clean GaAs(001)-(2×4)β2, reaction In(CH3)3(g) → In(CH3)2* + CH3* (dissociative adsorption) at the two atoms of one dimer (bare As and bare As), top-dimer site, 2.55 nm² simulation cell
functional: r2SCAN+rVV10
In-As internuclear distance across the new bond in the optimized product structure: 2.67 Å
C-As internuclear distance across the new bond in the optimized product structure: 1.97 Å